r2SCAN gives a nitrogen-on-oxygen substitution complexed with a scandium-on-hafnium substitution in baddeleyite-type HfO2 (lowest-energy configuration for each charge state) (remark: the spin is unsure; not checked against measurements) a (2+/+) level relative to the valence band maximum of 0.73 eV, a d(E_T − E_V)/dp, +2/+1 level of 4 meV/GPa and a pressure coefficient of E_C − ε(+2/+1) of 2 meV/GPa.
HISS gives a nitrogen-on-oxygen substitution in theta-Al2O3 (O sublattice position coordinated by 3 Al atoms, mean separation 1.83 Å, total spin magnetization 0 μB (charge state +3), 1 μB (charge state +2)) (remark: it has rearranged away from the named sites; the same atoms are lower as another defect; this method missed its lab check) a (3+/2+) level relative to the valence band maximum of 0.99 eV and a (3+/2+) level's depth below the conduction band minimum of 6.85 eV.